DFT results

α-germanium, Ru(Ge), net spin 0 μB at charge 0 and 1 μB at charge -1
functional: DD-r2SCAN
remark: one charge would lose its carrier to a band
mass-weighted displacement ΔQ between the charge states (0/-1): 2.29 amu^½ Å
largest displacement of an atom between the charge states (0/-1): 0.10 Å

hafnium(IV) oxide in Pca21, V(Hf), net spin 0 μB at charge -2 and 1 μB at charge -3, in a metastable form at charge -3
functional: DD-r2SCAN
remark: one charge is never the lowest (negative U)
mass-weighted displacement ΔQ between the charge states (-2/-3): 5.76 amu^½ Å
largest displacement of an atom between the charge states (-2/-3): 1.04 Å